DFT results

| formula | symmetry | system | method | remark | result |
|---|---|---|---|---|---|
| LaTiO3 | C2/m | (100) slab, 13.1 Å film | AM05 | - | near-Fermi-level density of states (DOS, window half-width ≈ 0.2 eV) 0.257 states/eV per atom |
| Be2CuGaTe4 | I-42m | substitutional selenium impurity at the tellurium site, 1 in 16 | HSE | - | calculated largest spacing between adjacent energy levels near the Fermi level 1.696 eV; calculated E_LUMO − E_HOMO 1.696 eV |
| MgAg2GeS4 | Pmn21 | Pb substituting for Ag, 6.25% Pb | HSE | doubtful: the cell may not be fully relaxed | calculated largest spacing between adjacent energy levels near the Fermi level 2.133 eV |
| Pd4Ni2Si7Ge | Cm | - | HSE12s | - | calculated VBM–CBM gap 0.00 eV |
| NbC | P-6m2 | - | HSE | - | near-Fermi-level density of states (DOS, window half-width ≈ 0.4 eV) 0.616 states/eV per atom |
| Ag4Al5 | C2/m | neutral aluminum vacancy (next to 6 Ag and 6 Al), 27-atom cell | r²SCAN | - | near-Fermi-level density of states (DOS, window half-width ≈ 0.4 eV) 0.267 states/eV per atom |
| YLu2Sc3Pd6 | Immm | - | r²SCAN | - | atomic volume 19.2 Å³ per atom |
| Hf3Rh2In3 | P-62m | substitutional iron impurity at the rhodium site, 1 in 6 | GAM | - | near-Fermi-level density of states (DOS, window half-width ≈ 0.4 eV) 0.564 states/eV per atom |